Compound	Space group	Method	Result
YMnCrO6	No. 163	r2SCAN+U	mean Bader basin volume (Y) 12.7 Å³; mean Bader basin volume (Mn) 6.4 Å³; mean Bader basin volume (Cr) 6.2 Å³; mean Bader basin volume (O) 12.6 Å³
Ti4InC3	P63/mmc	r2SCAN meta-GGA	mean Bader basin volume (Ti) 9.0 Å³; mean Bader basin volume (In) 25.6 Å³; mean Bader basin volume (C) 13.1 Å³
TiRhGe	Ima2, #46	r2SCAN meta-GGA	mean Bader basin volume (Ti) 10.2 Å³; mean Bader basin volume (Rh) 18.0 Å³; mean Bader basin volume (Ge) 16.6 Å³
TmAgSn	P6$_{3}$mc, #186	r2SCAN meta-GGA	mean Bader basin volume (Tm) 17.1 Å³; mean Bader basin volume (Ag) 23.3 Å³; mean Bader basin volume (Sn) 28.7 Å³
CaNiCu	Cm, #8	r2SCAN meta-GGA	mean Bader basin volume (Ca) 14.4 Å³; mean Bader basin volume (Ni) 20.2 Å³; mean Bader basin volume (Cu) 20.0 Å³
Nb10Ge7	P-31m	r2SCAN meta-GGA	mean Bader basin volume (Nb) 15.4 Å³; mean Bader basin volume (Ge) 18.7 Å³
Tl$_{2}$MgCoF$_{6}$	Fm-3m, #225	r2SCAN+U	mean Bader basin volume (Tl) 23.7 Å³; mean Bader basin volume (Mg) 4.6 Å³; mean Bader basin volume (Co) 9.2 Å³; mean Bader basin volume (F) 12.9 Å³
PtAsBr	P4$_{2}$/mmc, #131	r2SCAN+rVV10	mean Bader basin volume (Pt) 19.5 Å³; mean Bader basin volume (As) 19.8 Å³; mean Bader basin volume (Br) 33.9 Å³
TlSb$_{4}$F$_{13}$	I-4, #82	r2SCAN meta-GGA	mean Bader basin volume (Tl) 30.7 Å³; mean Bader basin volume (Sb) 18.1 Å³; mean Bader basin volume (F) 15.0 Å³
AgPdMoO$_{5}$	C2/c, #15	r2SCAN meta-GGA	mean Bader basin volume (Ag) 19.6 Å³; mean Bader basin volume (Pd) 17.7 Å³; mean Bader basin volume (Mo) 11.3 Å³; mean Bader basin volume (O) 14.9 Å³
NiRhZnSn	F-43m, #216	r2SCAN meta-GGA	mean Bader basin volume (Ni) 12.7 Å³; mean Bader basin volume (Rh) 17.4 Å³; mean Bader basin volume (Zn) 11.5 Å³; mean Bader basin volume (Sn) 15.8 Å³
Y$_{3}$Ag$_{4}$Ge$_{4}$	Immm, #71	r2SCAN meta-GGA	mean Bader basin volume (Y) 16.3 Å³; mean Bader basin volume (Ag) 20.0 Å³; mean Bader basin volume (Ge) 23.0 Å³
Y$_{6}$GeC$_{2}$S$_{3}$	C2/m, #12	r2SCAN meta-GGA	mean Bader basin volume (Y) 14.8 Å³; mean Bader basin volume (Ge) 30.6 Å³; mean Bader basin volume (C) 22.0 Å³; mean Bader basin volume (S) 27.8 Å³
Fe$_{5}$RhAl$_{6}$	Cmmm, #65	r2SCAN meta-GGA	mean Bader basin volume (Fe) 17.4 Å³; mean Bader basin volume (Rh) 24.1 Å³; mean Bader basin volume (Al) 6.9 Å³
Sc2Ni17	R-3m	r2SCAN meta-GGA	mean Bader basin volume (Sc) 10.7 Å³; mean Bader basin volume (Ni) 11.9 Å³
Tl$_{2}$InGaI$_{4}$	P2/m, #10	r2SCAN+rVV10	mean Bader basin volume (Tl) 33.6 Å³; mean Bader basin volume (In) 31.1 Å³; mean Bader basin volume (Ga) 25.8 Å³; mean Bader basin volume (I) 48.6 Å³